* Ni6 Ti1 Zn5 (space group P2/m, no. 10): DFT (r2SCAN) 3d orbital population per Ti atom (occupied states) 3.1, barycentre of the filled part of the Ti 3d band referenced to the Fermi energy -2.56 eV, 3d orbital population per Ni atom (occupied states) 9.0, barycentre of the filled part of the Ni 3d band referenced to the Fermi energy -2.03 eV, 3d orbital population per Zn atom (occupied states) 10, barycentre of the filled part of the Zn 3d band referenced to the Fermi energy -7.49 eV
* C₁₆H₁₅Cl₂NO₂S (space group P-1, no. 2): r2SCAN+rVV10 2p orbital population per N atom (occupied states) 3.6, normalized first moment of the occupied N 2p projected density of states about the VBM -4.84 eV, 3p orbital population per S atom (occupied states) 1.6, normalized first moment of the occupied S 3p projected density of states about the VBM -7.22 eV, 3p orbital population per Cl atom (occupied states) 5.0, normalized first moment of the occupied Cl 3p projected density of states about the VBM -2.98 eV
* L21 Cu2ZnAl (space group Fm-3m): DFT (r2SCAN) 3d orbital population per Cu atom (occupied states) 9.8, barycentre of the filled part of the Cu 3d band referenced to the Fermi energy -4.03 eV, 3d orbital population per Zn atom (occupied states) 10, barycentre of the filled part of the Zn 3d band referenced to the Fermi energy -8.10 eV, 3p orbital population per Al atom (occupied states) 3.2, barycentre of the filled part of the Al 3p band referenced to the Fermi energy -4.22 eV
* Mg3Cu8Zn (space group R3m): DFT (r2SCAN) 3d orbital population per Cu atom (occupied states) 9.8, barycentre of the filled part of the Cu 3d band referenced to the Fermi energy -3.18 eV, 3d orbital population per Zn atom (occupied states) 10, barycentre of the filled part of the Zn 3d band referenced to the Fermi energy -7.48 eV
* C₁₇H₁₄BFN₂O₂ (space group P2₁, no. 4): r2SCAN+rVV10 2p orbital population per O atom (occupied states) 4.5, normalized first moment of the occupied O 2p projected density of states about the VBM -5.17 eV, 2p orbital population per N atom (occupied states) 3.5, normalized first moment of the occupied N 2p projected density of states about the VBM -6.50 eV, 2p orbital population per F atom (occupied states) 5.5, normalized first moment of the occupied F 2p projected density of states about the VBM -5.05 eV
* LaYCo6 (space group R3m): DFT (r2SCAN) 5d orbital population per La atom (occupied states) 2.7, barycentre of the filled part of the La 5d band referenced to the Fermi energy -2.47 eV, 4f orbital population per La atom (occupied states) 0.3, barycentre of the filled part of the La 4f band referenced to the Fermi energy -1.63 eV, 4d orbital population per Y atom (occupied states) 2.3, barycentre of the filled part of the Y 4d band referenced to the Fermi energy -2.64 eV
* Cs₂TeO₃ (caesium tellurite) (space group P321, no. 150): r2SCAN+rVV10 5p orbital population per Cs atom (occupied states) 5.9, normalized first moment of the occupied Cs 5p projected density of states about the VBM -6.72 eV, 5s orbital population per Te atom (occupied states) 1.2, normalized first moment of the occupied Te 5s projected density of states about the VBM -7.95 eV, 5p orbital population per Te atom (occupied states) 2.1, normalized first moment of the occupied Te 5p projected density of states about the VBM -3.37 eV
* Fe1 Nb4 Te4 (space group Pbam, no. 55): r2SCAN+rVV10 3d orbital population per Fe atom (occupied states) 6.7, barycentre of the filled part of the Fe 3d band referenced to the Fermi energy -2.76 eV, 4d orbital population per Nb atom (occupied states) 4.3, barycentre of the filled part of the Nb 4d band referenced to the Fermi energy -2.47 eV, 5s orbital population per Te atom (occupied states) 1.8, barycentre of the filled part of the Te 5s band referenced to the Fermi energy -11.38 eV
* Ba3 Hf1 O9 Ru2 (space group P6₃/mmc, no. 194): DFT (r2SCAN) 5p orbital population per Ba atom (occupied states) 5.9, barycentre of the filled part of the Ba 5p band referenced to the Fermi energy -12.30 eV, 5d orbital population per Hf atom (occupied states) 1.8, barycentre of the filled part of the Hf 5d band referenced to the Fermi energy -4.56 eV, 4d orbital population per Ru atom (occupied states) 5.9, barycentre of the filled part of the Ru 4d band referenced to the Fermi energy -3.85 eV
* Ag1 Ce1 Eu1 Si3 (space group Fmmm, no. 69): DFT (r2SCAN) 5d orbital population per Ce atom (occupied states) 2.3, barycentre of the filled part of the Ce 5d band referenced to the Fermi energy -2.49 eV, 4f orbital population per Ce atom (occupied states) 1.1, barycentre of the filled part of the Ce 4f band referenced to the Fermi energy -0.41 eV, 5d orbital population per Eu atom (occupied states) 1.8, barycentre of the filled part of the Eu 5d band referenced to the Fermi energy -2.88 eV
* Ga2 Mg9 Sr1 (space group I4₁/amd, no. 141): DFT (r2SCAN) 4s orbital population per Ga atom (occupied states) 1.7, barycentre of the filled part of the Ga 4s band referenced to the Fermi energy -6.46 eV, 4p orbital population per Ga atom (occupied states) 3.8, barycentre of the filled part of the Ga 4p band referenced to the Fermi energy -2.56 eV
* CuMn2(AsO4)2 (space group P-1): r2SCAN+U 3d orbital population per Cu atom (occupied states) 9.2, normalized first moment of the occupied Cu 3d projected density of states about the VBM -4.21 eV, 3d orbital population per Mn atom (occupied states) 5.1, normalized first moment of the occupied Mn 3d projected density of states about the VBM -2.24 eV, 4s orbital population per As atom (occupied states) 0.5, normalized first moment of the occupied As 4s projected density of states about the VBM -9.77 eV
* Cr1 Ni2 Rh5 (space group I4/mmm, no. 139): DFT (r2SCAN) 3d orbital population per Cr atom (occupied states) 4.9, barycentre of the filled part of the Cr 3d band referenced to the Fermi energy -2.38 eV, 3d orbital population per Ni atom (occupied states) 8.7, barycentre of the filled part of the Ni 3d band referenced to the Fermi energy -2.22 eV, 4d orbital population per Rh atom (occupied states) 8.2, barycentre of the filled part of the Rh 4d band referenced to the Fermi energy -3.09 eV
* Mg3Zn3Ga (space group C2/m): DFT (r2SCAN) 3d orbital population per Zn atom (occupied states) 10, barycentre of the filled part of the Zn 3d band referenced to the Fermi energy -7.75 eV, 4s orbital population per Ga atom (occupied states) 1.6, barycentre of the filled part of the Ga 4s band referenced to the Fermi energy -6.63 eV, 4p orbital population per Ga atom (occupied states) 3.5, barycentre of the filled part of the Ga 4p band referenced to the Fermi energy -3.25 eV
* B1 La1 Rh2 (space group P6₂22, no. 180): DFT (r2SCAN) 2p orbital population per B atom (occupied states) 2.3, barycentre of the filled part of the B 2p band referenced to the Fermi energy -3.42 eV
* Ag1 Cl6 Na2 Sn1 (space group R3, no. 146): r2SCAN+rVV10 4d orbital population per Ag atom (occupied states) 9.8, barycentre of the filled part of the Ag 4d band referenced to the Fermi energy -3.12 eV, 5s orbital population per Sn atom (occupied states) 1.6, barycentre of the filled part of the Sn 5s band referenced to the Fermi energy -6.16 eV, 5p orbital population per Sn atom (occupied states) 1.5, 3p orbital population per Cl atom (occupied states) 5.5